Calculated properties

With RPBE//r2SCAN+rVV10, we obtain for Si(111)(2×2) + 2.6 Br/nm², adsorbed on the bare adatom–rest-atom surface (surface unit cell of 1.53 nm²) (remark: r2SCAN+rVV10 missed its lab check on level shifts) a vacuum level shift relative to the unmodified surface, referenced to the electrostatic potential deep in the slab of 0.30 eV.
Calculations on the germanium (111) surface, fully chlorine-terminated with one Cl per top Ge atom, after adsorbing 4.8 Cl per nm² (surface unit cell of 1.25 nm²) with HSE06//r2SCAN+rVV10 (remark: a rebuilt layer, which a real surface needn't reach; r2SCAN+rVV10 missed its lab check on level shifts) yield a vacuum level shift relative to the unmodified surface, referenced to the electrostatic potential deep in the slab of 0.01 eV.